Calculated properties

Pca2₁ ZrO₂ with Y on 6.25% and Ta on 6.25% of the cation sites, (001) film at +2% biaxial strain, one quasi-random Zr28Y2Ta2O64 cell, single domain, axis 1 the long one and 3 along the polarization as counted from fluorite by r²SCAN+rVV10 (remark: not checked against measurements) -> stiffness matrix element C44 80 GPa, stiffness matrix element C55 65 GPa, stiffness matrix element C66 97 GPa
polar o-phase (Pca21) ZrO₂ containing uncompensated O vacancies at a site concentration of 3.12%, (001) film at +2% biaxial strain, Zr32O62 cell, single domain, axis 1 the long one and 3 along the polarization as counted from fluorite by r²SCAN+rVV10 (remark: not checked against measurements) -> stiffness matrix element C44 82 GPa, stiffness matrix element C55 75 GPa, stiffness matrix element C66 105 GPa
polar orthorhombic (Pca21) Hf₀.₅Zr₀.₅O₂ with La on 6.25% of the cation sites and compensating vacancies on 1.56% of the O sites, (001) film at -1% biaxial strain, one quasi-random Hf15Zr15La2O63 cell, single domain, axis 1 the long one and 3 along the polarization as counted from fluorite by r2SCAN (remark: not checked against measurements) -> stiffness matrix element C44 87 GPa, stiffness matrix element C55 81 GPa, stiffness matrix element C66 118 GPa
polar orthorhombic (Pca21) ZrO₂ with La on 6.25% of the cation sites and compensating vacancies on 1.56% of the O sites, stress-free, one quasi-random Zr30La2O63 cell, single domain, axis 1 the long one and 3 along the polarization as counted from fluorite by r²SCAN+rVV10 (remark: not checked against measurements) -> stiffness matrix element C44 82 GPa, stiffness matrix element C55 77 GPa, stiffness matrix element C66 107 GPa